Mg2Si3O8 (C2/m), (110) surface, 4.7 Å film; HISS (remark: doubtful: it includes the strain energy of another functional's geometry); E_surf 1.1 J/m2
AuNiSn4(001) surface (P2_1/c), film 6.6 angstroms in thickness; r2SCAN; E_surf 0.4 J/m2